r²SCAN predicts that Ba2SnO4 (Fddd) has a static dielectric constant κ of 10.5.